Computed values

Calculations on a neutral chromium-on-tin antisite defect in Cr2O6SnZn (space group No. 146) (40-atom host supercell) with HSE06 yield a calculated widest gap near the Fermi level of 2.012 eV, a calculated gap between filled and empty levels of 2.012 eV, a net spin moment of the cell of 26 μB and a largest spin moment on one atom of 2.643 μB.